Computed values

the abstraction reaction Al(CH3)2Cl + CH3 → Al(CH2)(CH3)Cl + CH4 in the gas phase was studied in transition-state theory with Eckart tunneling on CCSD(T)//ωB97X-D3(BJ) (remark: this method's rates of abstraction were about tenfold off measurements), where its log10 of the rate constant in cm³ molecule⁻¹ s⁻¹ (100 °C, high-pressure limit) equals -18.9, its log10 of the rate constant in cm³ molecule⁻¹ s⁻¹ (200 °C, high-pressure limit) equals -17.8, its log10 of the rate constant in cm³ molecule⁻¹ s⁻¹ (300 °C, high-pressure limit) equals -17.0 and its log10 of the rate constant in cm³ molecule⁻¹ s⁻¹ (400 °C, high-pressure limit) equals -16.3. Within rev-vdW-DF2//r2SCAN+rVV10, the reaction SnH* + 3 F* → Sn vacancy + SnHF3(g) at a top Sn atom (originally bonded to 6 F) on (001) surface of SnF4 (periodic surface cell, 1.65 nm² in area) (remark: not checked against measurements; a state may be metastable) is found to have a desorption energy of the etch product of 3.27 eV. Within B2GP-PLYP-D3(BJ)//ωB97X-D3(BJ), TiF4(OH2)(g) dissociating to TiF4(g) and H2O(g) (remark: not checked against measurements) is found to have a bond dissociation energy at 0 K of 0.47 eV. Within rev-vdW-DF2, SiCl3F/NbSi2(10-12) (Si-terminated) (remark: this method missed its lab check) is found to have an adsorption energy (negative if bound) of -0.39 eV and a formation energy (against HF(g), SiH4(g), HCl(g) and H2(g)) of -4.03 eV.